| Formula | Case | Theory | Remark | Result |
|---|---|---|---|---|
| bare (100)-oriented germanium surface with asymmetric dimers in a primitive (2×2) pattern | intact adsorbed Ru(EtCp)2, surface coverage 0.78 nm⁻² | r2SCAN on r2SCAN+rVV10 geometries | partly dissociated, with a bond stretched by over 18% | change in the vacuum energy level from the adsorbate-free to the adsorbate-covered surface -1.20 eV |
| FeCl$_{2}$(10$\bar{1}$4) facet | top Fe atom (originally bonded to 5 Cl) carrying 1 I (the surface has 1 Cl fewer), A = 1.50 nm² per surface cell | r2SCAN+rVV10 | - | Bader net atomic charge (NAC) of Fe 1.24 e; outward relaxation of the Fe atom 0.07 Å; shortest iron–surface bond length 2.32 Å; remaining back-bond count of the Fe atom to the surface 4 |